First-principles data

Formula; Symmetry; System; Functional; Result
BBrEu₂S₃; Ama2; -; DFT (r2SCAN); formation energy from the elements -1.6 eV per atom
Co₃Mn₅Sb₄; P4̄2m; -; DFT (r2SCAN); formation energy from the elements -0.1 eV per atom
C₄CuN₃; C2/c; -; r2SCAN+rVV10; formation energy from the elements 0.5 eV per atom
AuS₃Ta; Cmcm; -; hybrid DFT (HSE06); calculated band gap 0.3 eV
EuPdTl₂; Cmcm; -; DFT (r2SCAN); "site magnetic moment (max.) 6.85 μB; spontaneous magnetization 0.83 T; absolute spin polarisation at the Fermi level 28 %; lowest energy among non-FM spin configurations, referenced to FM 2 meV per magnetic atom"
Br₂CoI₂K₂; P4̄; -; r2SCAN+U; "volumetric mass density 2.95 g/cm^3; energy above the convex hull of competing phases 20 meV per atom"
CoCuO₅SrY; P4mm; -; r2SCAN+rVV10; magnetization M 0.0 Bohr magnetons per atom
Al₂BFeO₆; Pmn2₁; -; r2SCAN+U; magnetization M 0.0 Bohr magnetons per atom
LiReO3; R3c; -; r2SCAN+rVV10; average volume per atom 10 Å^3/atom
AlB₂Ir₅Mg₂; P4/mbm; -; the RPA on formation and cohesion (on PBEsol's orbitals); formation energy E_f at the RPA level -0.60 eV per atom
Ge₂MnO₇Sr₂ melilite; -; -; r2SCAN+U; average volume per atom 15 Å^3/atom
defect chalcopyrite Ga₂HgTe₄; -; -; HSE06+D3; magnetization M 0.0 Bohr magnetons per atom
Mg(ClO4)(O2); F222; -; DFT (r2SCAN); calculated band gap 1.5 eV
W3MoB2; Cmmm; no spin; DFT (r2SCAN); average volume per atom 12 Å^3/atom
Fe₅Hf; P6₃mc; -; DFT (r2SCAN); formation energy from the elements -0.1 eV per atom
Cr₄O₁₂Rb₃; R3; -; r2SCAN+U; calculated Eg^dir 2.46 eV